Computed values

Ga1 Ir2 Ti1 in No. 225 / r2SCAN meta-GGA / mean atomic volume: 14.4 A^3/atom
Nb7 Pt1 in No. 123 / HSE06 hybrid DFT / minimum optical phonon frequency ω_min at the Γ point (imaginary modes negative): 99.64 cm^-1
Hf3 Nb1 Si4 Ta1 Ti1 in No. 6 / PET-OMat-S (machine-learned potential) / E_form: -0.77 eV/atom
Ca2 Ga1 N1 Rh1 in No. 123 / DFT (PBEsol) / mean atomic volume: 18.4 A^3/atom
Cu2 Hf1 Sc1 in No. 139 / r2SCAN meta-GGA / E_form: -0.17 eV/atom
Ag4Al3 in Immm / r2SCAN+D3(BJ) / mean atomic volume: 16.0 A^3/atom
Hf1 Se2 Te2 W1 in No. 156 / r2SCAN+rVV10 / E_form: -0.64 eV/atom
In4 N1 P3 in No. 156 / B1WC (remark: doubtful: the k-mesh, or the interpolation on it, may be too coarse) / computed minimum direct energy gap: 0.345 eV
Ge1 Mo1 Si1 in No. 153, at 9 GPa / EV93 (remark: doubtful: the gap is so narrow that the bands may be crossed or inverted) / computed band gap Eg: 0.06 eV
Mo2 Nb1 in No. 129 / PET-MAD-S 1.6 (machine-learned potential) / elastic stiffness coefficient c44: 55.52 GPa / VRH Poisson's ratio: 0.303 / aggregate compressional wave velocity VP: 5.102 km s⁻¹ / polycrystalline transverse sound velocity: 2.710 km s⁻¹ / elastic-constant Debye temperature TD: 354.1 K
S1 Se2 Te1 Zr2 in No. 156 / HSE06+D3(BJ) / bulk modulus B0: 41 GPa
Al1 As2 In3 Sb2 in No. 5 / HSEsol+SOC / mean atomic volume: 29.2 A^3/atom
N2 Sr1 Zn2 in No. 164 / SevenNet-0 (machine-learned potential) / E_form: -0.30 eV/atom
Cu2SbPS8 in C2 / GW (G0W0@r2SCAN) / computed band gap Eg: 1.92 eV
Ag1 F6 Sn1 Tl1 in No. 149 / DFT (PBEsol) / average ε∞: 2.546 / long-wavelength refractive index n∞ averaged over polarisation directions: 1.596 / optical birefringence (extraordinary minus ordinary): -0.036
C3 Si2 V1 in No. 156 / DFT (PBEsol) / mean atomic volume: 10.7 A^3/atom
Ba1 P2 Pd2 Sr1 in No. 164 / HSE06 hybrid DFT / bulk modulus B0: 75 GPa
Ba1 F6 Ir1 in No. 166 / DFT (PBEsol) / elastic stiffness coefficient c13: 36.34 GPa / elastic stiffness coefficient c33: 107.9 GPa / elastic stiffness coefficient c44: 16.41 GPa / maximum spin magnetic moment on a single atom: 0.550 μB / VRH Poisson's ratio: 0.345 / aggregate compressional wave velocity VP: 3.568 km s⁻¹
Ti2RuZn in P4/mmm / HSEsol / density of states within about 0.4 eV of the Fermi energy: 0.304 states/eV per atom
Y2Ni4Ge2SbAs in Amm2 / HSE06 hybrid DFT / E_form: -0.80 eV/atom
RbAuH2 in R-3m / PBEsol+D3 (remark: doubtful: it relaxed to a cell whose proportions differ from the given one's by over 8%) / E_form: -0.11 eV/atom
Ag4 Co1 in No. 87 / r2SCAN meta-GGA (remark: doubtful: the result may have an error that comes from the set-up or the analysis) / minimum optical phonon frequency ω_min at the Γ point (imaginary modes negative): -33.06 cm^-1
Cu4 Rh1 Sc1 in No. 216 / DFT-LDA / computed band gap Eg: 0.00 eV
Zn1 Zr2 in No. 139 / HSE06 hybrid DFT / minimum optical phonon frequency ω_min at the Γ point (imaginary modes negative): 159.5 cm^-1
Cs6OTe2 in Fm-3m / DFT (PBEsol) / harmonic mean of the directional hole effective masses: 0.532 mₑ / shear modulus (VRH average): 8.73 GPa / Young's modulus E in the Hill approximation: 21.47 GPa / elastic stiffness coefficient c11: 24.25 GPa / elastic stiffness coefficient c12: 7.69 GPa
TaSi2 in Fddd, +4.5% shear strain between [100] and [001] / DFT (PBEsol) / density of states within about 0.2 eV of the Fermi energy: 0.316 states/eV per atom / strain energy: 12.49 meV/atom / shear stress: 6.139 GPa
Mg3 O4 Zn1 in No. 123 / MS2 / computed band gap Eg: 2.80 eV
Cu1 Pd2 Sn1 in No. 225 / PET-OMat-S (machine-learned potential) / minimum optical phonon frequency ω_min at the Γ point (imaginary modes negative): 115.0 cm^-1
Al2 In2 S2 Se1 Te1 in No. 6 / TASK / harmonic mean of the directional hole effective masses: 0.525 mₑ
Ca3 N2 O1 Zn1 in No. 123 / HSE06 hybrid DFT / computed band gap Eg: 1.51 eV
Ca3 S4 Sr1 in No. 123, +1.5% uniaxial strain along [110] / HSE06 hybrid DFT / computed minimum direct energy gap: 3.434 eV / strain energy: 1.894 meV/atom / uniaxial stress (tension positive): 1.620 GPa
Mn2Pt3Cu in P4/mmm / r2SCAN meta-GGA / density of states within about 0.4 eV of the Fermi energy: 0.452 states/eV per atom / shear modulus (VRH average): 78.10 GPa / Young's modulus E in the Hill approximation: 205.3 GPa / Γ-point frequency of the computational cell's topmost phonon branch: 243.0 cm^-1 / maximum spin magnetic moment on a single atom: 4.089 μB / VRH Poisson's ratio: 0.315